Computed values

TaCoNiGa in F4̄3m, in the TaCoNiAl lattice
functional: MS2
net spin moment: 0.40 μ_B/atom

GdScSi in I4/mmm, +4.5% biaxial strain in the (001) plane, other dimensions held
functional: PBEsol
net spin moment: 2.61 μ_B/atom

Ni₄Co₂AuIn₃ in Pm, biaxially strained by +0.75% in the (001) plane
functional: HSE06
net spin moment: 0.63 μ_B/atom

gadolinium dicarbide in C2/c
functional: PBEsol+SOC
net spin moment: 2.27 μ_B/atom

CrMoPt₂Ni₁₂ in Cmmm
functional: optB88-vdW
net spin moment: 0.07 μ_B/atom

W₂CoPtNi₂ in P4mm
functional: WC
net spin moment: 0.28 μ_B/atom

NbW₂Co₄ in I4mm
functional: r2SCAN
net spin moment: 0.96 μ_B/atom

Mn₂CoSi₃ in Cmmm
functional: r2SCAN
net spin moment: 0.00 μ_B/atom